{"compound": "gaseous IrHCl2", "method": "ωB97M-V//ωB97X-D3(BJ)", "ground-state spin multiplicity": 3}
{"compound": "single Cu adatom on bare wurtzite ZnO(10-10)", "method": "rev-vdW-DF2", "remark": "the same calculation in r2SCAN+rVV10 missed its lab check on metal adatoms", "E_ads (vs. isolated atom, negative = bound) [eV]": -1.789}
{"compound": "aqueous oxidation of the Si-H bond of Si-H at a corner of a ten-atom cage cut from silicon and capped with H, as on a (111) face (a cluster model of silicon) by peracetic acid", "system": "extra explicit H2O: 3, etchant: 1 mol/L, mechanism: one-step oxidation", "method": "ωB97M-V/SMD//B3LYP-D4", "remark": "this method missed its lab check; the change with temperature is unreliable; B3LYP-D4 and ωB97M-V disagree, so the saddle may be misplaced; probably too high, as this functional overestimates saddles with a long O-O bond", "Δ‡G at 80 °C (greatest increase from the reactants or any preceding local minimum) [kJ/mol]": 148.1, "log10 of the pseudo-first-order Eyring rate constant per bond in s⁻¹ at 80 °C and 1 mol/L etchant": -9.0}
{"compound": "bare W(110)", "system": "reaction Hf(NMe2)4 → Hf(NMe2)3* + NMe2* (Hf(NMe2)4 = tetrakis(dimethylamido)hafnium) at a full inhibitor layer of isopropanol (bound by iPrOH → C3H7O* + ½ H2; 4.0 per nm²), 1.48 nm² cell, gas at 10 Pa", "method": "transition-state theory on rev-vdW-DF2//r2SCAN+rVV10", "remark": "not checked against measurements; from a constrained structure, not a true saddle; with estimated vibrations", "log10(k/s⁻¹) from the adsorbed state at 250 °C": -15.3}
{"compound": "wurtzite-type Al0.75Sc0.25N doped with silicon on 4.17% of the cation sites and carbon on 4.17% of the anion sites", "system": "cell and ions relaxed to zero stress, one Al34Sc12Si2C2N46 SQS cell, single ferroelectric domain", "method": "DFT (LDA)", "remark": "not checked against measurements", "piezoelectric stress coefficient e33 [C/m²]": 2.68, "piezoelectric stress coefficient e31 [C/m²]": -0.81, "piezoelectric stress coefficient e15 [C/m²]": -0.28, "thin-film piezoelectric stress constant e31,f (clamped) [C/m²]": -2.44}
{"compound": "mono-F-terminated Si(111), one F per top-layer Si", "system": "etch step (*Si)3Si• + C2F6(g) → (*Si)3SiF + CF3(CF2)(g) (the dangling bond taking F from C2F6), A = 1.15 nm² per surface cell", "method": "transition-state theory on rev-vdW-DF2//r2SCAN+rVV10", "remark": "r2SCAN+rVV10 missed its lab check on barriers; semilocal DFT tends to lower or remove radicals' barriers", "log10(rate/s⁻¹) per free site, from the gas at 1 Torr and 25 °C": -8.0, "log10(rate/s⁻¹) per free site, from the gas at 1 Torr and 250 °C": -3.5, "log10(rate/s⁻¹) per free site, from the gas at 1 Torr and 600 °C": -0.8, "log10(k/s⁻¹) from the adsorbed state at 25 °C": 0.3, "log10(k/s⁻¹) from the adsorbed state at 250 °C": 5.8}
{"compound": "thermal ALD of CoAl on Al/Co-terminated CoAl(110) from CoCp2, then AlI3, then H2", "system": "doses: 10 Pa for 2 s then 100 Pa for 10 s then 100 Pa for 10 s, with 5 s purges", "method": "a mean-field microkinetic model on rev-vdW-DF2 (worse than guessing on published processes)", "remark": "this model missed its lab check; the model has no sink for the precursor's carbon, so any that stays limits growth; no growth of CoAl; that may be false, as this functional puts deposition too far uphill; not yet steady", "net Al deposition per ALD cycle at 100 °C [atoms/nm²]": 0.00, "net Co deposition per ALD cycle at 100 °C [atoms/nm²]": 0.016, "net Al deposition per ALD cycle at 200 °C [atoms/nm²]": 0.00, "net Co deposition per ALD cycle at 200 °C [atoms/nm²]": 0.00}
{"compound": "zinc-blende SiGe", "space_group": "F-43m", "system": "F–H defect pair (F_i–H_i), an ordered alloy, charge 0, C3v symmetry, local vibrational mode: the 2nd highest of 5, mainly a stretch of Si-F", "method": "DFT-r2SCAN", "harmonic vibrational wavenumber [cm⁻¹]": 611, "harmonic vibrational frequency (64-site supercell, single k-point) [cm⁻¹]": 612, "harmonic LVM frequency ω with one ³⁰Si instead of ²⁸Si at a distance of 1.70 Å from the defect F atom [cm⁻¹]": 603}
{"compound": "cubic gallium monophosphide", "system": "Cl at an interstitial site", "method": "G0W0 from r2SCAN + r2SCAN relaxation energies", "remark": "a lower state may be missing; not converged with the cell's size; not checked against measurements", "(1+/1-) CTL above the VBM [eV]": 1.66}
{"compound": "bare Ru(0001) surface", "system": "S atom (in C4H9S; bonded to C, and to 3 Ru of the surface) of reacted BuSH (split into C4H9S (on Ru) and H (on Ru)), θ = 0.99 nm⁻²", "method": "r2SCAN+rVV10", "remark": "other products may be lower", "S-C bond distance [angstrom]": 1.84, "distance from S to the nearest surface Ru atom [angstrom]": 2.28, "longest S–Ru(surf) bond length [angstrom]": 2.31, "height above the topmost non-hydrogen atom of the adsorbate-free surface [angstrom]": 1.7}
{"compound": "a-In-Zn-O (cation ratio In:Zn = 1:2)", "system": "Zn atom (bonded to 3 O; 3.94 Å from the defect) at an O vacancy (charge +2; the missing O was bonded to 1 In and 3 Zn; nearest metals Zn at 2.0 Å, Zn at 2.2 Å, In at 2.4 Å, Zn at 2.7 Å and Zn at 3.3 Å)", "method": "LAK on r2SCAN geometries", "remark": "such values missed their lab check; a learned potential made the glass; includes a lasting rearrangement of the glass", "⁶⁷Zn quadrupole coupling constant (C_Q) [MHz]": 50.0}
{"compound": "first transition state in the aqueous cleavage of the Si-O bond of Si(CH3)(OH)2-OSiH3 (a cluster model of a low-k organosilicate) by water (helped by H3PO4)", "system": "3 further explicit waters, etchant at 1 mol/L, associative path; at this point: Si-O forms", "method": "ωB97M-V/SMD//B3LYP-D4", "Wiberg bond index of the Si–O bond to the leaving group": 0.60, "IAO-derived charge of the silicon center [e]": 1.77, "IAO-derived partial atomic charge on the O being displaced [e]": -1.00, "Wiberg index of the developing Si···O bond": 0.22}
{"compound": "H adatom defect on a suspended 1T-ZrS2 monolayer", "method": "DFT-HSE06", "remark": "depends on the cell's size; the carrier is lower when delocalised; the same atoms are lower as another defect; such values missed their lab check", "(0/1-) CTL above the VBM [eV]": 2.18, "(0/1-) CTL below the CBM [eV]": -0.12, "absolute (0/-1) transition level (vacuum level = 0) [eV]": -4.93}
{"compound": "ditantalum carbide", "space_group": "P-3m1", "system": "Ni incorporated on the Ta sublattice, rich limits from the elemental reference phases or the onset of spontaneous vacancy formation, neglecting secondary compound phases", "method": "optB86b-vdW on r2SCAN geometries", "remark": "not checked against measurements", "heat of solution of bulk nickel at the Ta-rich limit [eV]": 2.73, "heat of solution of bulk nickel at the C-rich limit [eV]": 1.73}
{"compound": "In-Ga-Zn oxide (amorphous, 2:1:3 metal atomic ratio)", "system": "In atom (with a share of the trapped electrons; neighbours O at 2.12, 2.12, 2.17 and 2.21 Å; nearest metal Ga at 2.83 Å; 1.94 Å from the defect) at an O vacancy (charge 0; the missing O was bonded to 1 In, 2 Ga and 1 Zn; nearest metals Ga at 1.5 Å, In at 1.9 Å, Zn at 2.0 Å, Ga at 2.4 Å and In at 3.2 Å)", "method": "r2SCAN ΔSCF", "remark": "not checked against measurements; a learned potential made the glass", "XPS chemical shift ΔEb of the In 3d level relative to its mean in the defect-free film [eV]": -0.33}
{"compound": "amorphous InGaZnO4", "system": "O atom (neighbours Ga at 1.86 Å (which has 4 O), Ga at 1.88 Å (4 O), Zn at 1.98 Å (4 O); 2.56 Å from the defect) at interstitial H (charge -1; as H on metal; nearest metals Ga at 1.6 Å, Ga at 2.1 Å, Zn at 3.3 Å, In at 3.3 Å and Ga at 3.3 Å)", "method": "LAK ΔSCF on r2SCAN geometries", "remark": "not checked against measurements; a learned potential made the glass; usually not the lowest form at this charge; without the cell's charged background, about 0.2 eV higher per unit of positive charge", "XPS chemical shift ΔEb of the O 1s level relative to its mean in the defect-free film [eV]": -0.24}
{"compound": "a single Cu adatom on bare β-Mo2N(001)", "system": "unreacted with the surface", "method": "DFT-PBEsol", "remark": "the same calculation in r2SCAN+rVV10 missed its lab check", "adatom adsorption energy vs. free atom, sign chosen so that positive means bound [eV]": 3.63}
{"compound": "SiOCH, modeled as methylated amorphous SiO2 with 2.8 Si-CH3 and 1.4 OH per nm²", "system": "reaction MoOF4 → MoOF3* + F* (opening one of the surface's Si-O bonds), slab cell with a surface area of 1.45 nm²", "method": "r2SCAN+rVV10", "remark": "not checked against measurements; one patch of a glass that a learned potential made; the slab may have a lower form", "reaction energy before product desorption, relative to the separated reactants [eV]": -0.13}
{"compound": "Rh_2 cluster on the clean AlN(10-10) surface", "system": "most stable cluster geometry obtained, surface reaction not included", "method": "HSE06+D3(BJ)//r2SCAN+rVV10", "remark": "the same calculation in r2SCAN+rVV10 missed its lab check", "cluster binding energy per atom vs. separated adatoms on the surface (positive = bound) [eV]": 0.37, "adatom detachment energy (one atom, final state an isolated adatom) [eV]": 0.75, "average binding energy per atom of the supported cluster, free-atom reference (positive = bound) [eV]": 3.56}
{"compound": "B3-type Al0.67Sc0.33N:Hf with cation-site occupancies of 12.5% Hf and 4.17% compensating vacancies", "system": "relaxed lattice parameters and positions (zero stress), one Al24Sc16Hf6N48 SQS, no configurational averaging", "method": "DFT (LDA)", "remark": "the same calculation in HSE06 missed its lab check", "calculated energy gap (counting any defect levels) [eV]": 1.42}
{"compound": "zinc-blende GaAs", "space_group": "F-43m", "system": "interstitial Li, charge +1, atom: As with 4 Ga at 2.48 to 2.50 Å and 1 Li at 2.50 Å, 2.5 Å from the defect", "method": "PBEsol ΔSCF on r2SCAN geometries", "remark": "such values missed their lab check; one k-point can split like atoms by about 0.3 eV", "As 3d binding energy shift with respect to the pristine bulk [eV]": 0.32}
{"compound": "4H-carborundum", "system": "O–vacancy defect pair (O_C–V_Si), 4H polytype, charge +1, spin 3/2, on the hexagonal site of C and the quasi-cubic site of Si, about Cs symmetry, nucleus: C with 4 Si at 1.86 to 1.95 Å, 3.12 Å from the atom with the most spin", "method": "DD-PBE0 on HSE06 geometries", "remark": "a state with opposed spins is lower; not HSE06's ground state", "¹³C Fermi contact term a [MHz]": 11.2, "axial component b of the carbon-13 hyperfine tensor (A∥ = a + 2b) [MHz]": -0.92, "net unpaired spin inside the atomic Voronoi polyhedron [electrons]": 0.049}
{"compound": "interstitially incorporated Ir in amorphous Ru37Ta37N26", "system": "relaxed from the largest voids, site-averaged", "method": "DFT-r2SCAN", "remark": "a learned potential made the glass", "q_Bader(Ir) at the lowest-barrier saddle point [e]": -0.90, "V_Bader(Ir) at the lowest-barrier saddle point [Å^3]": 20.3, "magnetic moment on Ir at the transition state for the lowest-energy-barrier hop [μ_B]": 0.0, "minimum Ir–neighbour separation at the saddle point of the most facile hop [angstrom]": 2.18}
{"compound": "free pair of neutral rubidium and gold atoms", "system": "lowest state found, positive when the dipole vector (− to +) points toward Au", "method": "scalar-relativistic r2SCAN", "electric dipole moment μ(r = 2.4 Å) [D]": -7.46}
{"compound": "gas-phase reaction BBr3(NMe3) → BBr3 + NMe3", "method": "a collision-limit estimate on ωB97M(2)//PBE0-D3(BJ)", "remark": "not checked against measurements", "log₁₀ of the upper-bound high-pressure-limit rate coefficient in s⁻¹ at 200 °C": 3.5, "log₁₀ of the upper-bound high-pressure-limit rate coefficient in s⁻¹ at 300 °C": 6.2, "log₁₀ of the upper-bound high-pressure-limit rate coefficient in s⁻¹ at 400 °C": 8.1}
{"compound": "titanium(III) nitride", "space_group": "Fm-3m", "system": "Cl substituting for N at the unstable stacking fault for 1/2[1-10] slip on (110)", "method": "RPBE on r2SCAN geometries", "remark": "not checked against measurements", "segregation energy at the site closest to the fault plane (negative = bound) [eV]": -0.825}
{"compound": "SiCH3* → CH3* + Si* on Mo(110) precovered with 12.5 C/nm²", "system": "lateral cell area: 1.12 nm²", "method": "harmonic transition-state theory on r2SCAN+rVV10//rev-vdW-DF2", "remark": "the same calculation in rev-vdW-DF2 missed its lab check on clean surfaces' barriers; the surface itself rearranges; the layer rearranges into a lower form than its reference; an adsorbed state may be short-lived; the layer has a lower arrangement that the search missed; the barrier may be too high, as the path starts above the reactants' lowest state; counts from the reactant's rearranged layer; the top may be too high, as its layer is in a higher form than the reactant's; may include a further rebuilding of the surface; the barrier may be too low, as DFT didn't follow the whole path", "log10(k_rev/s⁻¹) at 300 °C, per site at unit coverages": -8.1}
{"compound": "the reaction CH3C* → CH2C* + H* on Si-terminated tetragonal WSi2(112)", "method": "harmonic transition-state theory on r2SCAN+rVV10//rev-vdW-DF2", "remark": "the same calculation in rev-vdW-DF2 missed its lab check on barriers; the surface itself rearranges", "log10(k_rev/s⁻¹) at 300 °C, per site at unit coverages": 2.7}
{"compound": "baddeleyite-type hafnium(IV) oxide", "system": "Mg–N defect pair (Mg_Hf–N_O), charge +2, spin 1/2, on the O site with 3 Hf at a mean 2.08 Å, about C1 symmetry, nucleus: Hf with 7 O at 2.07 to 2.26 Å, 3.31 Å from the atom with the most spin", "method": "DFT-HSE06", "net unpaired spin inside the atomic Voronoi polyhedron [electrons]": 0.009, "local s-channel spin population (PAW-sphere projection) [electrons]": 0.001, "local p-channel spin population (PAW-sphere projection) [electrons]": 0.001, "d contribution to the site's PAW-sphere spin magnetisation [electrons]": 0.006}
{"compound": "ZrSn2", "space_group": "Fddd", "system": "relaxed using the r2SCAN functional, a the shortest axis and c the longest", "method": "r2SCAN with spin–orbit coupling", "⟨vF⟩ [×10⁵ m/s]": 8.00}
{"compound": "AlMe2Cl adsorbed on bare β-Si3N4(0001)", "system": "coverage 0.67 per nm², reacted: split into Al (on N), 2 × CH3 (on Si) and Cl (on Si), 2 Al-C and 1 Al-Cl bonds opened", "method": "RPBE-D3//r2SCAN+rVV10", "remark": "not checked against measurements; counts from the monomer, though the vapour can be largely dimers; the surface is metastable, as it has a lower form; other products may be lower", "reactive chemisorption energy, gas-phase reference (negative = exothermic) [eV]": -6.27}
{"compound": "In-Ga-Zn oxide (amorphous, 1:1:4 metal atomic ratio)", "system": "O atom (bonded to 1 Ga and 3 Zn at 1.86 to 2.09 Å), melt-quench model no. 1, without defects", "method": "DFT-r2SCAN", "remark": "such values missed their lab check; a learned potential made the glass", "C_Q(¹⁷O) [MHz]": 2.16, "quadrupolar asymmetry": 0.75}